First-principles data

HSE06 at r2SCAN's lattice run on α-quartz SiO2 (space group #154), defect pair of a C dopant on an O site and a S dopant on an O site (C_O–S_O), charge 0, C1 symmetry finished: C–S bond length at the defect = 1.772 Å